PBEsol gives B2Al3N3P2 (R3m) an elastic constant C33 of 407.7 GPa, an elastic constant C44 of 64.93 GPa, a Poisson's ratio (Hill average) of 0.348, a Vickers hardness (empirical estimate) of 7.922 GPa, a longitudinal speed of sound in a polycrystal of 8.559 km/s and a transverse speed of sound in a polycrystal of 4.137 km/s.